Relaxed structures from a DFT study of Li on Ga's site next to S on O's site in Ga2O3 (C2/m); on the Ga site with 4 O at a mean 1.84 Å and the O site with 3 Ga at a mean 1.91 Å

They can include metastable forms, forms that only their symmetry keeps from distorting, and reference structures, such as a clean host or a free molecule. Many lattices were held, and may come from another functional. Learned potentials proposed many of the starting structures, and made any amorphous part.

A supercell with the defect (67 Ga, 1 Li, 101 O and 1 S atoms, charge +1, net moment 1 μB), relaxed in HSE06:
170
Lattice="-3.3507 -4.5598 -11.2842 -1.3888 -12.1593 5.641 -10.8679 6.0797 -5.6454" pbc="T T T"
Ga -13.511 1.52 -15.261
O -13.058 -4.57 -13.468
O -13.073 -1.492 -13.515
O -13.045 1.549 -13.489
Ga -10.123 -3.014 -13.006
Ga -10.174 0.019 -12.955
O -9.178 -1.49 -12.66
O -9.202 -4.55 -12.629
Ga -13.391 -3.004 -12.388
Ga -13.42 -6.091 -12.322
Ga -13.385 0.027 -12.339
O -11.5 -2.992 -11.732
O -11.511 0.015 -11.651
O -11.492 -6.069 -11.587
O -5.406 -4.56 -11.614
O -13.571 -7.602 -10.922
O -7.45 -6.089 -10.913
O -7.451 -3.033 -10.914
O -13.551 -1.528 -10.936
O -13.496 -4.632 -10.846
Ga -11.656 -7.737 -10.364
Ga -11.591 -4.387 -10.437
Ga -11.677 -10.726 -10.273
Ga -5.557 -6.083 -10.227
Ga -5.571 -3.043 -10.217
Ga -11.682 -1.462 -10.22
Ga -11.678 1.553 -10.239
O -9.774 -7.622 -9.938
O -3.641 -6.074 -9.914
O -9.78 -4.57 -9.898
O -9.771 -1.514 -9.928
O -9.765 1.532 -9.933
Ga -8.783 -9.137 -9.644
Ga -8.788 -6.102 -9.627
Ga -8.777 -3.027 -9.61
Ga -8.785 0.009 -9.625
O -12.064 -9.23 -9.167
O -12.038 -12.196 -9.083
O -5.878 -7.613 -9.069
O -5.911 -4.57 -9.068
O -11.988 -3.043 -9.124
O -5.886 -1.507 -9.082
O -12.026 0.033 -9.077
O -11.998 3.069 -9.084
S -11.973 -6.41 -8.418
O -8.322 -6.116 -7.859
O -8.249 -3.011 -7.866
O -8.326 0 -7.856
O -8.341 -12.127 -7.847
O -8.422 -9.068 -7.844
Ga -11.736 -9.154 -7.391
O -11.129 -7.313 -7.413
Ga -5.436 -13.68 -7.298
Ga -5.44 -10.644 -7.309
Ga -5.342 -7.599 -7.323
Ga -5.447 -4.557 -7.302
Ga -11.541 -3.122 -7.318
Ga -5.444 -1.506 -7.302
Ga -11.556 -0.018 -7.3
Ga -11.567 3.035 -7.305
O -4.452 -12.157 -6.997
O -10.621 -10.573 -7.036
O -4.416 -9.143 -7.003
O -4.421 -6.056 -7.013
O -10.483 -4.53 -7.02
O -4.465 -3.035 -7.024
O -10.582 -1.542 -7.044
O -10.58 1.516 -7.018
O -10.574 4.554 -7.024
Ga -8.66 -13.661 -6.69
Ga -8.699 -10.616 -6.686
Ga -8.451 -7.579 -6.674
Ga -8.669 -4.53 -6.731
Ga -2.575 -3.026 -6.656
Ga -8.683 -1.521 -6.693
Ga -8.667 1.518 -6.716
Li -11.245 -5.879 -6.118
O -6.783 -13.669 -6.008
O -6.788 -10.608 -6.018
O -12.932 -9.115 -6.006
O -6.674 -7.607 -6.005
O -6.794 -4.585 -6.014
O -6.777 -1.512 -5.999
O -6.778 1.521 -6.027
O -13.03 -6.059 -5.825
O -8.838 -12.129 -5.287
O -8.836 -9.069 -5.319
O -8.831 -6.151 -5.312
O -2.703 -4.556 -5.272
O -8.815 -3.022 -5.269
O -2.763 -1.565 -5.266
O -8.835 -0.002 -5.286
O -8.83 3.032 -5.302
Ga -6.944 -12.154 -4.603
Ga -6.91 -9.133 -4.583
Ga -13.126 -7.538 -4.566
Ga -6.904 -6.072 -4.601
Ga -6.961 -3.034 -4.595
Ga -6.953 -0.012 -4.615
Ga -6.939 3.017 -4.616
O -11.13 -7.556 -4.41
O -5.04 -15.209 -4.27
O -5.028 -12.152 -4.283
O -5.002 -9.123 -4.28
O -5.01 -6.081 -4.267
O -11.13 -4.626 -4.293
O -5.061 -3.059 -4.258
O -11.15 -1.532 -4.262
O -5.055 0.001 -4.252
O -11.147 1.509 -4.256
Ga -4.072 -13.687 -3.984
Ga -4.035 -10.641 -3.962
Ga -10.189 -9.096 -4.015
Ga -4.019 -7.601 -3.98
Ga -4.035 -4.556 -3.973
Ga -10.179 -3.069 -3.997
Ga -4.084 -1.528 -3.967
Ga -10.158 -0.016 -3.974
Ga -10.17 3.042 -4.009
Ga -10.088 -6.107 -3.919
O -7.272 -7.599 -3.457
O -7.314 -4.577 -3.456
O -7.296 1.512 -3.461
O -7.277 -10.635 -3.441
O -7.295 -1.518 -3.423
O -3.563 -13.67 -2.214
O -3.587 -10.639 -2.196
O -9.732 -9.109 -2.241
O -3.568 -7.598 -2.209
O -9.676 -6.103 -2.174
O -3.583 -4.554 -2.199
O -9.726 -3.048 -2.206
O -3.617 -1.521 -2.194
O -3.616 1.53 -2.193
Ga -6.803 -10.642 -1.663
Ga -6.816 -7.603 -1.678
Ga -6.807 -4.571 -1.701
Ga -6.816 -1.518 -1.662
O -5.819 -12.161 -1.371
O -5.83 -9.114 -1.388
O -5.83 -6.084 -1.387
O -11.966 -4.561 -1.36
O -5.849 -3.046 -1.37
Ga -3.914 -6.085 -1.05
Ga -10.074 -4.576 -1.057
Ga -3.895 -12.141 -1.01
Ga -3.912 -9.117 -1.036
Ga -10.068 -7.625 -1.038
Ga -3.927 -3.041 -1.039
Ga -3.927 0.005 -1.041
O -2.028 -9.121 -0.366
O -8.159 -7.619 -0.376
O -2.028 -6.076 -0.359
O -8.163 -4.584 -0.417
O -2.035 -3.037 -0.357
O -10.23 -6.103 0.342
O -4.145 -10.58 0.38
O -4.082 -7.591 0.361
O -4.084 -4.561 0.366
Ga -2.185 -7.613 1.028
Ga -2.189 -4.571 1.042
Ga -2.264 -10.664 1.089
O -6.434 -9.111 1.381
O -6.416 -6.095 1.355
Ga -5.459 -10.637 1.672
Ga -5.419 -7.607 1.655
O -2.526 -9.122 2.212
O -2.544 -6.084 2.205
O -2.612 -12.152 2.306
Ga -2.094 -12.163 4.039
